DFT results

Compound  Space group  Method  Reflectance (450 nm) [%]  Reflectance (550 nm) [%]  Reflectance (633 nm) [%]  Reflectance (650 nm) [%]
TaMo3  Cmmm  r2SCAN  59  55  58  60